Calculated properties

r2SCAN predicts that a neutral In vacancy (V_In) (site 8 of 8) in In8P3Sb5 (space group No. 160) (supercell size: 48 atoms) has an average nearest-neighbor outward relaxation at the defect site of -0.684 Å and a max. displacement of host atoms of 2.484 Å. vdW-DF3-opt1 gives a sheet of HfTi2Se6 (space group P-31m) (1 layer) a N(E) within ~0.2 eV of EF of 0.290 states/eV per atom. HSE06 predicts that InGa2AsSb2 (space group No. 44) has a unit-cell edge length a of 4.338 Å, a lattice parameter b of 12.94 Å, a lattice constant c of 6.135 Å, a mass density of 5.523 g/cc, an avg. NN distance rNN of 2.562 Å and a shortest interatomic distance d_min of 2.469 Å. BLYP gives Hf3ZrC2N2 (space group C2/m) a N(E) within ~0.4 eV of EF of 0.235 states/eV per atom.